First-principles data

initially unpassivated ruthenium (0001) surface with fluorine adsorbed to an areal density of 5.3 atoms/nm², removal of one surface atom as Ru(g), lateral cell area of 0.76 nm² | r2SCAN+rVV10 (remark: not checked against measurements; an upper bound) | E_removal (easiest site found, any ligands from the surface): 7.37 eV
substitutional F on the O site in amorphous In-Zn-O (In:Zn = 1:3), O site, d(O–Zn) = 1.95, 2.00, 2.03 Å and d(O–In) = 2.05 Å in the defect-free cell | HSE06 (remark: a learned potential made the glass; not checked against measurements; one site in one model; includes a lasting rearrangement of the glass) | E_CBM - E(-/+): -1.42 eV